Simulation summary

Crystal & Case & Functional & Remark & Result \\
\hline
one Nb atom on freestanding graphene containing a 55-77 Stone-Wales defect & at the transition state for passing through & r2SCAN+rVV10 & the spin state depends on the k-mesh & atomic moment of niobium by Hirshfeld analysis 0.59 μ_B; total spin moment M$_{tot}$ 0.98 μ_B \\
NH$_{2}$/NH-terminated amorphous Si$_{3}$N$_{4}$ (4.3 NH$_{2}$/nm², 4.3 NH/nm²) & reaction N-H* + Ru(PhEt)(Et-chd) → N-Ru(Et-chd)(PhEt·H)* (Ru(PhEt)(Et-chd) = (1-ethyl-1,4-cyclohexadiene)(ethylbenzene)ruthenium) at a full inhibitor layer of acetic acid (bound by AcOH + NH2* → C2H3O2* + NH3; 4.3 per nm²), less one molecule per cell,, 1.16 nm² cell & optB88-vdW//r2SCAN+rVV10 & not checked against measurements; its edge-sharing tetrahedra may be unusually reactive; one patch of a glass that a learned potential made; the slab has a lower form & reaction energy from the separated reactants to the adsorbed products 0.60 eV \\